Calculated properties

We ran r²SCAN on cubic MgO in Fm-3m, No. 225 (in shear on (110) along [001], other stresses relaxed) and found that its Cauchy shear stress τ under 21% shear deformation is 32.7 GPa, its Cauchy shear stress τ under 24.5% shear deformation is 37.5 GPa and its Cauchy shear stress τ under 28% shear deformation is 41.6 GPa.
We ran GGA-PBEsol on cubic RuAl in Pm-3m, No. 221 (under a constant hydrostatic tension of 2 GPa, in shear on (110) along [001], other stresses relaxed, stress and strain counted from the hydrostatic state) (remark: past the first instability in r2SCAN) and found that its Cauchy shear stress τ under 21% shear deformation is 17.9 GPa, its Cauchy shear stress τ under 22.5% shear deformation is 17.9 GPa, its Cauchy shear stress τ under 24.5% shear deformation is 17.8 GPa and its Cauchy shear stress τ under 28% shear deformation is 17.3 GPa.
When cubic C in Fd-3m, No. 227 (in shear on (110) along [1-10], other stresses relaxed) is calculated with RPBE, the Cauchy shear stress τ under 21% shear deformation is 89.9 GPa, the Cauchy shear stress τ under 24.5% shear deformation is 101.7 GPa, the Cauchy shear stress τ under 28% shear deformation is 111.1 GPa, the Cauchy shear stress τ under 31.5% shear deformation is 118.4 GPa, the Cauchy shear stress τ under 35% shear deformation is 123.7 GPa and the Cauchy shear stress τ under 38.5% shear deformation is 126.6 GPa.
We ran RPBE on hexagonal ZnO in P6_3mc, No. 186 (wurtzite structure, in shear on (0001) along [2-1-10], other stresses relaxed) and found that its Cauchy shear stress τ under 21% shear deformation is 6.51 GPa, its Cauchy shear stress τ under 24.5% shear deformation is 7.04 GPa, its Cauchy shear stress τ under 28% shear deformation is 7.25 GPa, its Cauchy shear stress τ under 31.5% shear deformation is 7.13 GPa and its Cauchy shear stress τ under 35% shear deformation is 6.51 GPa.
We ran GGA-PBEsol on cubic NiAl in Pm-3m, No. 221 (in shear on (123) along [-1-11], other stresses relaxed) and found that its Cauchy shear stress τ under 42% shear deformation is 8.33 GPa and its Cauchy shear stress τ under 45.5% shear deformation is 8.05 GPa.
We ran r²SCAN on cubic W in Im-3m, No. 229 (under a constant hydrostatic tension of 2 GPa, in shear on (112) along [-1-11], other stresses relaxed, stress and strain counted from the hydrostatic state) and found that its Cauchy shear stress τ under 1.4% shear deformation is 2.38 GPa, its Cauchy shear stress τ under 3.5% shear deformation is 5.74 GPa, its Cauchy shear stress τ under 7% shear deformation is 10.8 GPa, its Cauchy shear stress τ under 10.5% shear deformation is 14.9 GPa, its Cauchy shear stress τ under 14% shear deformation is 17.7 GPa and its Cauchy shear stress τ under 17.5% shear deformation is 18.6 GPa.
We ran RPBE on hexagonal Ru in P6_3/mmc, No. 194 (in shear on (0001) along [1-100], other stresses relaxed) and found that its Cauchy shear stress τ under 1.4% shear deformation is 2.50 GPa, its Cauchy shear stress τ under 3.5% shear deformation is 6.15 GPa, its Cauchy shear stress τ under 7% shear deformation is 11.6 GPa, its Cauchy shear stress τ under 10.5% shear deformation is 15.0 GPa, its Cauchy shear stress τ under 12.2% shear deformation is 15.8 GPa and its Cauchy shear stress τ under 14% shear deformation is 15.4 GPa.
We ran r²SCAN on tetragonal MoSi2 in I4/mmm, No. 139 (C11b structure, under a constant hydrostatic tension of 2 GPa, in shear on (110) along [1-11], other stresses relaxed, stress and strain counted from the hydrostatic state) and found that its Cauchy shear stress τ under 1.4% shear deformation is 2.67 GPa, its Cauchy shear stress τ under 3.5% shear deformation is 6.62 GPa, its Cauchy shear stress τ under 7% shear deformation is 12.9 GPa, its Cauchy shear stress τ under 10.5% shear deformation is 18.6 GPa, its Cauchy shear stress τ under 14% shear deformation is 23.3 GPa and its Cauchy shear stress τ under 17.5% shear deformation is 27.0 GPa.
We ran r²SCAN on rhombohedral Al2O3 in R-3c, No. 167 (corundum-type structure, in shear on (0001) along [1-100], other stresses relaxed) and found that its Cauchy shear stress τ under 19.2% shear deformation is 17.4 GPa and its Cauchy shear stress τ under 21% shear deformation is 16.9 GPa.
When cubic Pd in Fm-3m, No. 225 (in shear on (111) along [1-10], other stresses relaxed) is calculated with RPBE, the Cauchy shear stress τ under 17.5% shear deformation is 2.00 GPa, the Cauchy shear stress τ under 18.4% shear deformation is 1.96 GPa, the Cauchy shear stress τ under 19.2% shear deformation is 1.89 GPa and the Cauchy shear stress τ under 21% shear deformation is 1.69 GPa.
When an ordered substitutional alloy with Ge occupying 1/32 of the Si sites in Si in Fd-3m, No. 227 (neutral Si31Ge cell of symmetry I-43m, in shear on (111) along [11-2], other stresses relaxed) is calculated with RPBE, the Cauchy shear stress τ under 1.4% shear deformation is 0.75 GPa, the Cauchy shear stress τ under 3.5% shear deformation is 1.82 GPa, the Cauchy shear stress τ under 7% shear deformation is 3.46 GPa, the Cauchy shear stress τ under 10.5% shear deformation is 4.83 GPa, the Cauchy shear stress τ under 14% shear deformation is 5.89 GPa and the Cauchy shear stress τ under 17.5% shear deformation is 6.66 GPa.
We ran RPBE on cubic RhAl in Pm-3m, No. 221 (in shear on (112) along [-1-11], other stresses relaxed) and found that its Cauchy shear stress τ under 1.4% shear deformation is 1.15 GPa, its Cauchy shear stress τ under 3.5% shear deformation is 2.37 GPa, its Cauchy shear stress τ under 7% shear deformation is 3.67 GPa, its Cauchy shear stress τ under 10.5% shear deformation is 5.29 GPa, its Cauchy shear stress τ under 14% shear deformation is 6.78 GPa and its Cauchy shear stress τ under 17.5% shear deformation is 8.22 GPa.
We ran RPBE on hexagonal SiC in P6_3mc, No. 186 (4H polytype, in shear on (11-20) along [0001], other stresses relaxed) (remark: past the first instability in r2SCAN) and found that its Cauchy shear stress τ under 35% shear deformation is 39.9 GPa, its Cauchy shear stress τ under 38.5% shear deformation is 40.6 GPa, its Cauchy shear stress τ under 40.2% shear deformation is 40.7 GPa and its Cauchy shear stress τ under 41.1% shear deformation is 40.6 GPa.
We ran GGA-PBEsol on trigonal SiO2 in P3_121, No. 152 (α-quartz structure, in shear on (10-11) along [-12-10], other stresses relaxed) (remark: the indices depend on the axes' setting, which may be turned 180° about c from the usual one) and found that its Cauchy shear stress τ under 21% shear deformation is 10.8 GPa, its Cauchy shear stress τ under 24.5% shear deformation is 12.7 GPa, its Cauchy shear stress τ under 28% shear deformation is 14.8 GPa, its Cauchy shear stress τ under 31.5% shear deformation is 16.5 GPa, its Cauchy shear stress τ under 33.2% shear deformation is 17.2 GPa and its Cauchy shear stress τ under 35% shear deformation is 17.5 GPa.
We ran GGA-PBEsol on an ordered substitutional alloy with Ca occupying 1/8 of the Al sites in AlN in P6_3mc, No. 186 (wurtzite structure, neutral Al7CaN8 cell of symmetry Cm, in shear on (10-10) along [-12-10], other stresses relaxed) (remark: the structure may change to another form before the highest stress; the cell distorts with no load, and only one orientation of that was followed) and found that its Cauchy shear stress τ under 14.4% shear deformation is 8.78 GPa, its Cauchy shear stress τ under 14.9% shear deformation is 8.93 GPa, its Cauchy shear stress τ under 15.8% shear deformation is 9.23 GPa, its Cauchy shear stress τ under 17.5% shear deformation is 9.69 GPa, its Cauchy shear stress τ under 20.2% shear deformation is 10.1 GPa and its Cauchy shear stress τ under 21% shear deformation is 10.1 GPa.
When ZrB2 in P6/mmm (AlB2-type structure, in shear on (11-22) along [-1-123], other stresses relaxed) is calculated with GGA-PBEsol, the Cauchy shear stress τ under 1.4% shear deformation is 2.65 GPa, the Cauchy shear stress τ under 3.5% shear deformation is 6.62 GPa, the Cauchy shear stress τ under 7% shear deformation is 13.2 GPa, the Cauchy shear stress τ under 10.5% shear deformation is 19.6 GPa, the Cauchy shear stress τ under 14% shear deformation is 25.6 GPa and the Cauchy shear stress τ under 17.5% shear deformation is 30.9 GPa.
When Fe in Im-3m (in shear on (110) along [1-10], other stresses relaxed) is calculated with r²SCAN (remark: functionals differ widely for this metal), the Cauchy shear stress τ under 1.4% shear deformation is 0.54 GPa, the Cauchy shear stress τ under 3.5% shear deformation is 1.30 GPa, the Cauchy shear stress τ under 7% shear deformation is 2.02 GPa, the Cauchy shear stress τ under 10.5% shear deformation is 3.20 GPa, the Cauchy shear stress τ under 14% shear deformation is 4.56 GPa and the Cauchy shear stress τ under 17.5% shear deformation is 5.65 GPa.
We ran r²SCAN on trigonal La2O3 in P-3m1, No. 164 (A-type structure, in shear on (0001) along [-12-10], other stresses relaxed) (remark: the structure may change to another form before the highest stress; the indices depend on the axes' setting, which may be turned 180° about c from the usual one) and found that its Cauchy shear stress τ under 45.5% shear deformation is 5.61 GPa and its Cauchy shear stress τ under 49% shear deformation is 5.47 GPa.
We ran r²SCAN on tetragonal WSi2 in I4/mmm, No. 139 (C11b structure, in shear on (001) along [100], other stresses relaxed) and found that its Cauchy shear stress τ under 21% shear deformation is 38.4 GPa.
We ran GGA-PBEsol on cubic CdTe in F-43m, No. 216 (in shear on (111) along [1-10], other stresses relaxed) and found that its Cauchy shear stress τ under 21% shear deformation is 1.76 GPa, its Cauchy shear stress τ under 24.5% shear deformation is 1.90 GPa, its Cauchy shear stress τ under 28% shear deformation is 1.99 GPa, its Cauchy shear stress τ under 31.5% shear deformation is 2.05 GPa, its Cauchy shear stress τ under 35% shear deformation is 2.07 GPa and its Cauchy shear stress τ under 38.5% shear deformation is 2.00 GPa.
When cubic CoSi2 in Fm-3m, No. 225 (fluorite-type structure, under a constant hydrostatic pressure of 8 GPa, in shear on (001) along [110], other stresses relaxed, stress and strain counted from the hydrostatic state) is calculated with RPBE (remark: the structure may change to another form before the highest stress; past the first instability in r2SCAN), the Cauchy shear stress τ under 14.9% shear deformation is 9.46 GPa, the Cauchy shear stress τ under 15.8% shear deformation is 9.78 GPa, the Cauchy shear stress τ under 17.5% shear deformation is 11.3 GPa, the Cauchy shear stress τ under 21% shear deformation is 15.1 GPa, the Cauchy shear stress τ under 24.5% shear deformation is 18.7 GPa and the Cauchy shear stress τ under 28% shear deformation is 22.0 GPa.
When hexagonal GaN in P6_3mc, No. 186 (wurtzite structure, in shear on (0001) along [1-100], other stresses relaxed) is calculated with r²SCAN, the Cauchy shear stress τ under 1.4% shear deformation is 1.34 GPa, the Cauchy shear stress τ under 3.5% shear deformation is 3.36 GPa, the Cauchy shear stress τ under 7% shear deformation is 6.64 GPa, the Cauchy shear stress τ under 10.5% shear deformation is 9.74 GPa, the Cauchy shear stress τ under 14% shear deformation is 12.5 GPa and the Cauchy shear stress τ under 17.5% shear deformation is 15.0 GPa.
We ran RPBE on orthorhombic NiSi in Pnma, No. 62 (MnP-type structure, axes b < a < c, in shear on (100) along [010], other stresses relaxed) (remark: not well converged with the k-mesh, so an early peak may not be real) and found that its Cauchy shear stress τ under 1.4% shear deformation is 1.66 GPa, its Cauchy shear stress τ under 3.5% shear deformation is 4.10 GPa, its Cauchy shear stress τ under 7% shear deformation is 7.92 GPa, its Cauchy shear stress τ under 8.8% shear deformation is 9.64 GPa and its Cauchy shear stress τ under 9.6% shear deformation is 10.4 GPa.
When tetragonal BaTiO3 in P4mm, No. 99 (tetragonal perovskite structure, in shear on (010) along [100], other stresses relaxed) is calculated with r²SCAN (remark: in r2SCAN the structure is unstable, or nearly so, even before it's strained; past the peak, where the crystal may have given way), the Cauchy shear stress τ under 23.2% shear deformation is 19.1 GPa.